DFT results

WSSe [P-3m1], -2.4% uniaxial strain along [1-100] by PBE+D3(BJ) → average lateral strain 0.408 %
GeSn2N4 [Pm] by DFT (r2SCAN) → computed electronic band gap 0.70 eV
HfZrN2 [Pmmn] by PBE+rVV10L (remark: doubtful: it includes the strain energy of another functional's geometry) → formation energy per atom -1.82 eV atom⁻¹
In3GaSe2S2 [R3m], -1.5% biaxial strain in the (0001) plane by PBE+D3(BJ) → average electron effective mass 0.13 m_0